{"formula": "low-density amorphous structure of InGaZnO₄ at 5.24 grams per cubic centimetre", "case": "O atom (bonded to 1 In and 3 Zn; 2.90 Å from the defect) at an O vacancy holding one H (charge -1; as H on metal; the missing O was bonded to 1 In, 1 Ga and 1 Zn; nearest metals Ga at 1.7 Å, Zn at 1.9 Å, Zn at 2.9 Å, In at 3.2 Å and In at 3.6 Å)", "xc": "LAK on r2SCAN geometries", "remark": "such values missed their lab check; a learned potential made the glass; it may ionize in a larger cell; metals trap two of the electrons, and in HSE06 such forms are almost never as stable as charge +1", "¹⁷O quadrupolar coupling constant C_Q [MHz]": 2.51}